Computed values

[DFT (PBE)] Tb2MnCo11P7 (Pm): volume = 12.1 Å³ per atom